First-principles data

Calculations on a single W-for-Si substitution 4.6 Å deep in the Si/Ti-terminated C54-TiSi2(131) slab (lattice constants ordered a < b < c) with BEEF-vdW on rescaled rev-vdW-DF2 geometries (remark: the same calculation in rev-vdW-DF2 missed its lab check on pure metals) yield an E_f(W_Si) with respect to solid W and Si of 2.03 eV.

Calculations on substitutional Ga at the Si site 3.8 Å below the Co/Si-terminated CoSi2(110) surface with rev-vdW-DF2 (remark: this method missed its lab check on pure metals) yield a ΔE for host + GaH3(g) → host with Ga in place of one Si + 3/2 H2(g) + Si(s) of -0.89 eV.

With RPBE on rescaled rev-vdW-DF2 geometries, we obtain for Sb in place of one Si atom 3.4 Å below the Si/Ti-terminated TiSi(210) surface (axes b < c < a) (remark: the same calculation in rev-vdW-DF2 missed its lab check on pure metals) a ΔE for host + SbH3(g) → host with Sb in place of one Si + 3/2 H2(g) + Si(s) of 0.99 eV and an impurity segregation energy, E(this site) − E(same site type 5.0 Å deep) of 0.08 eV.